First-principles data

compound  symmetry  system  method  remark  result
trigonal HfIr₂Sc₂(112̄0) surface  P3̄m1  8.9 Å film  LDA  -  density of states within about 0.2 eV of the Fermi level 0.847 states/eV per atom
YPd2Si  Pnma  (100) surface, 10.9 Å film  PBEsol  -  density of states within about 0.2 eV of the Fermi level 0.598 states/eV per atom
orthorhombic B₂GdRu₂  Fddd  -  HSE06  -  density of states within about 0.2 eV of the Fermi level 0.249 states/eV per atom; spin polarisation near the Fermi level 12.40 %; largest spin moment on one atom 7.067 μB
hexagonal Al₃Hf₃Ir₂Rh(101̄0) surface  P6̄2m  6.2 Å film  r²SCAN  -  density of states within about 0.2 eV of the Fermi level 0.784 states/eV per atom
AgMg₆Pt₅  -  (001)-oriented film, about 14 Å thick ({101} on the underlying tetragonal axes), with In for the outermost Mg  HISS  -  density of states within about 0.2 eV of the Fermi level 0.228 states/eV per atom
tetragonal Mn₅Ta₄Ti(110) surface  P4/mmm  8.5 Å film  r²SCAN  doubtful  density of states within about 0.2 eV of the Fermi level 0.625 states/eV per atom; spin polarisation near the Fermi level -46.31 %; largest spin moment on one atom 3.160 μB
tetragonal RuTa₈  I4/mmm  -  r²SCAN  -  density of states within about 0.2 eV of the Fermi level 0.914 states/eV per atom
TlFeS2  C2/m  (100) surface, 15.1 Å film  r²SCAN+rVV10  not the ground state; doubtful  density of states within about 0.2 eV of the Fermi level 0.706 states/eV per atom
tetragonal AuGeLaZn₂(100) surface  I4mm  8.5 Å film  HSE06  -  density of states within about 0.2 eV of the Fermi level 0.361 states/eV per atom
rhombohedral AuBa₂Cu(112̄0) surface  R3m  6.8 Å film  LDA  -  density of states within about 0.2 eV of the Fermi level 0.524 states/eV per atom
hexagonal C₂MnY  P6₃/mmc  -  HSE06  -  density of states within about 0.2 eV of the Fermi level 0.259 states/eV per atom; spin polarisation near the Fermi level -9.37 %; largest spin moment on one atom 3.228 μB
orthorhombic Al₄AuBa₂Pt  Amm2  -  PBEsol  -  density of states within about 0.2 eV of the Fermi level 0.546 states/eV per atom; shear modulus (Hill average) 29.87 GPa; Young's modulus (Hill average) 76.23 GPa; Poisson's ratio (Hill average) 0.276; longitudinal speed of sound in a polycrystal 3.805 km/s; transverse speed of sound in a polycrystal 2.115 km/s